Simulation summary

rev-vdW-DF2 gives the reaction Rh(acac)(cod)* → Rh(acac)* + cod* on Rh(111) precovered with 5.1 H per nm² (1.57 nm² cell, acac: acetylacetonate, cod: 1,5-cyclooctadiene) (remark: this method missed its lab check on clean surfaces' barriers; only an estimate, as no saddle converged) an activation energy from the adsorbed reactant of 1.96 eV.

RPBE//rev-vdW-DF2 gives the reaction MoCp(CO)2(NO)* → MoCp(CO)2* + NO* on Mo(321) precovered with 10.8 NH per nm² (lateral cell area: 1.67 nm²) (remark: the surface itself rearranges; an adsorbed state may be short-lived; it may split as it lands; the barrier may be far too high, as the path may not begin at the reactant's lowest pose; only an estimate, as no saddle converged) an activation energy from the adsorbed reactant of 2.37 eV.

rev-vdW-DF2 gives the decomposition of chemisorbed or physisorbed SiH₃CH₂CHCH₂ to surface-bound SiH₂CH₂CHCH₂ and H on Co/Si-terminated CoSi₂(110) (remark: this method missed its lab check; it probably has a faster way to split; the saddle is mainly another motion than the bond's breaking) an activation energy from the adsorbed reactant of 0.51 eV and a transition-state energy referenced to the vapour-phase reactant of -0.85 eV.

optB88-vdW//rev-vdW-DF2 gives CH₃CH₂I* → C₂H₅* + I* on acac-precovered Ir(111) (3.1 acac/nm²) (1.61 nm² cell, acac: acetylacetonate) (remark: the same calculation in rev-vdW-DF2 missed its lab check on clean surfaces' barriers; the layer has a lower arrangement that the search missed; the layer rearranges into a higher form than its reference, and a lower one may exist; the search may have missed a lower arrangement of the layer; further bonds break past the saddle) an activation energy from the adsorbed reactant of 1.14 eV and a transition-state energy referenced to the vapour-phase reactant of 0.64 eV.

r2SCAN+rVV10//rev-vdW-DF2 predicts that the reaction Ru(cymene)(tmm)* → Ru(tmm)* + cymene* on Ru(0001) precovered with 10.1 H per nm² (1.59 nm² cell, cymene: p-cymene, tmm: trimethylenemethane) (remark: the same calculation in rev-vdW-DF2 missed its lab check on clean surfaces' barriers; the search may have missed a lower arrangement of the layer; DFT didn't follow the whole path) has an activation energy from the adsorbed reactant of 1.02 eV.

rev-vdW-DF2 predicts that the reaction Zr(CH2)* → Zr* + CH2* on Al-terminated D023-ZrAl3(110) (remark: this method missed its lab check) has an activation energy from the adsorbed reactant of 0.91 eV.

RPBE//rev-vdW-DF2 predicts that the dissociation of adsorbed AlH(CH₃)₂ into adsorbed AlH(CH₃) and CH₃ on the Al/Ni-terminated NiAl(110) surface already bearing 5.3 CH₃ per nm² (lateral cell area: 0.94 nm²) has an activation energy from the adsorbed reactant of 0.62 eV, a reverse activation barrier from the separately adsorbed products of 0.27 eV, a transition-state energy referenced to the vapour-phase reactant of -0.29 eV and a transition-state destabilization relative to the clean surface, both energies referenced to the gas (positive = less stable) of 0.25 eV.

rev-vdW-DF2 gives CH₃C(CH₃)NCCH₃(a) → CH₃C(CH₃)N(a) + CH₃C(a) at the Al-terminated Ni₂Al₃(10-11) surface (remark: this method missed its lab check) an activation energy from the adsorbed reactant of 1.07 eV.